When the reaction MoO(OH)I2* → MoO2I2* + H* on Mo(111) is calculated with harmonic transition-state theory on rev-vdW-DF2 (remark: this method missed its lab check on barriers; a bond is so stretched that an adsorbate may be little more than its pieces; the barrier may be far too high, as the path may not begin at the reactant's lowest pose), the log10 of the backward rate constant in s⁻¹ (300 °C, per site at unit coverages) is -8.2.
When ring opening of adsorbed cyclo[CCCHCHCH] to adsorbed CCHCHCHC on Si-terminated TaSi2(10-12) is calculated with harmonic transition-state theory on r²SCAN+rVV10//rev-vdW-DF2 (remark: the same calculation in rev-vdW-DF2 missed its lab check on barriers), the log10 of the backward rate constant in s⁻¹ (300 °C) is 2.5.